Computed values

Ca3AuAl3 (space group C2/m) by r2SCAN meta-GGA → colour CIELAB (L*) 81, colour CIELAB (a*) 0.00, colour CIELAB (b*) 9, colour CIELAB (C*) 9
LiHfPd6 (space group P4/mmm) by r2SCAN meta-GGA → colour CIELAB (L*) 79, colour CIELAB (a*) -4, colour CIELAB (b*) -5, colour CIELAB (C*) 6
Mg4PtCu2 (space group R-3m) by r2SCAN meta-GGA → colour CIELAB (L*) 88, colour CIELAB (a*) -1, colour CIELAB (b*) 3, colour CIELAB (C*) 3
MgPtAu2 (space group I-4m2) by r2SCAN meta-GGA → colour CIELAB (L*) 81, colour CIELAB (a*) 2, colour CIELAB (b*) 6, colour CIELAB (C*) 6
Sc2Ir3Al (space group P63/mmc) by r2SCAN meta-GGA → colour CIELAB (L*) 76, colour CIELAB (a*) 3, colour CIELAB (b*) -5, colour CIELAB (C*) 6
CsRbPo4 (space group P4/mmm) by r2SCAN+rVV10 → colour CIELAB (L*) 87, colour CIELAB (a*) 0.00, colour CIELAB (b*) 1, colour CIELAB (C*) 1
CaRu2Ge2 (space group Fddd) by r2SCAN meta-GGA → colour CIELAB (L*) 71, colour CIELAB (a*) -1, colour CIELAB (b*) -3, colour CIELAB (C*) 3
LaPt2Zn4 (space group P42/mnm) by r2SCAN meta-GGA → colour CIELAB (L*) 79, colour CIELAB (a*) 4, colour CIELAB (b*) 5, colour CIELAB (C*) 7
Hf2MnAu (space group P4/mmm) by r2SCAN meta-GGA → colour CIELAB (L*) 74, colour CIELAB (a*) 5, colour CIELAB (b*) 8, colour CIELAB (C*) 9
Y4PtZn3 (space group P4/mmm) by r2SCAN meta-GGA → colour CIELAB (L*) 74, colour CIELAB (a*) 2, colour CIELAB (b*) 4, colour CIELAB (C*) 4
Cu3Au2 (space group C2/m) by r2SCAN meta-GGA → colour CIELAB (L*) 84, colour CIELAB (a*) 1, colour CIELAB (b*) 10, colour CIELAB (C*) 10
Cu6Zn8Si (space group R-3) by r2SCAN meta-GGA → colour CIELAB (L*) 85, colour CIELAB (a*) 1, colour CIELAB (b*) 9, colour CIELAB (C*) 9